* LiGe2N3 (space group Cmc21): r²SCAN second-order elastic constant C11 271 GPa, second-order elastic constant C12 74.2 GPa, second-order elastic constant C13 66.2 GPa, second-order elastic constant C22 249 GPa, second-order elastic constant C23 54.6 GPa, second-order elastic constant C33 317 GPa
* CsEuSiS4 (space group P212121): r2SCAN+rVV10 avg. Bader charge (Cs) 0.84 e, avg. Bader charge (Eu) 1.80 e, avg. Bader charge (Si) 2.71 e, avg. Bader charge (S) -1.34 e